- Ba2SbO4 (space group I4/mmm): r²SCAN modulus of rigidity 50.3 GPa, elastic modulus 130 GPa, ν 0.29, volumetric mass density 6.34 g cm⁻³, bulk modulus B 105 GPa, universal anisotropy 0.12
- Tl₄Dy₃ScS₈ (space group R-3m): r2SCAN+rVV10 shifted to the HSE06 gap static index of refraction (electronic only) 2.63, ε∞ 6.92, index of refraction at 589 nm 2.83, birefringence in the long-wavelength limit 0.094, birefringence (λ = 589 nm) 0.121, absorption threshold for vertical transitions at α = 1 μm⁻¹ 3.00 eV
- RbSrNpCl₆ (space group P-31c): r2SCAN+rVV10 abs(m_spin) on Np (SOC) 3.56 μB
- SrPtZn₂ (space group R3m): r²SCAN formation energy per atom -0.62 eV/atom
- SrMnBi2 (space group I4/mmm): r2SCAN+rVV10 shortest Mn–Bi distance 2.85 Å, dNN(Bi–Bi) 3.21 Å, shortest Sr–Bi distance 3.50 Å
- Zr₂Pd₂Cu₂InAl (space group P-4m2): r²SCAN modulus of rigidity 43.9 GPa, elastic modulus 120 GPa, ν 0.36, volumetric mass density 8.38 g cm⁻³, bulk modulus B 145 GPa, universal anisotropy 1.5
- barium gallate (space group C2): HSE06 calculated direct band gap 4.77 eV, calculated energy gap including spin-orbit interaction 4.76 eV
- La₂Cu₅Si₃ (space group Ibam): r²SCAN mean atomic volume 17.1 Å³/atom